compound	space group	system	functional	atomic volume [Å3/atom]
In2Mg2O5	P6_3/mmc, #194	-2% biaxial strain in the (11-20) plane	r²SCAN	12.7